When tetragonal Fe2Ca3O6 in No. 139 is calculated with r2SCAN+U, the per cent change in a-axis length for a unit-cell volume change of 1 per cent is 0.30 and the percent change in lattice parameter c per 1% change in volume is 0.40.
When rhombohedral Al17Mg2 in No. 166 is calculated with r2SCAN meta-GGA, the per cent change in a-axis length for a unit-cell volume change of 1 per cent is 0.31 and the percent change in lattice parameter c per 1% change in volume is 0.39.
We ran r2SCAN+rVV10 on tetragonal Al2CaTe4 in No. 125 and found that its per cent change in a-axis length for a unit-cell volume change of 1 per cent is 0.40 and its percent change in lattice parameter c per 1% change in volume is 0.20.
We ran r2SCAN+rVV10 on alpha-Cs3Sb2Cl9 in No. 164 and found that its per cent change in a-axis length for a unit-cell volume change of 1 per cent is 0.39 and its percent change in lattice parameter c per 1% change in volume is 0.23.
When magnetoplumbite-type Al12SrO19 is calculated with r2SCAN meta-GGA, the per cent change in a-axis length for a unit-cell volume change of 1 per cent is 0.29 and the percent change in lattice parameter c per 1% change in volume is 0.43.
When TiNiGe in Pnma is calculated with r2SCAN meta-GGA, the per cent change in a-axis length for a unit-cell volume change of 1 per cent is 0.39, the axial strain εb (%) at a volume strain of 1% is 0.33 and the percent change in lattice parameter c per 1% change in volume is 0.28.
We ran r2SCAN meta-GGA on rhombohedral Al7Ag2Ca3 in No. 166 and found that its per cent change in a-axis length for a unit-cell volume change of 1 per cent is 0.36 and its percent change in lattice parameter c per 1% change in volume is 0.28.
When hexagonal Gd2CBr in No. 194 is calculated with r2SCAN meta-GGA, the per cent change in a-axis length for a unit-cell volume change of 1 per cent is 0.31 and the percent change in lattice parameter c per 1% change in volume is 0.39.